Computed values

HfO2 in Pca21, Sr on Hf's site, charge -1, spin 1/2, about C1 symmetry, nucleus: Hf with 7 O at 2.02 to 2.24 Å, 2.08 Å from the atom with the most spin | PBEsol on HSE06 geometries (remark: this charge is never the stable one; the electron may be partly the host's own; the isotropic part lacks core polarization) | isotropic ¹⁷⁷Hf hyperfine coupling a: -18.4 MHz | axial ¹⁷⁷Hf hyperfine coupling b (A∥ = a + 2b): -0.70 MHz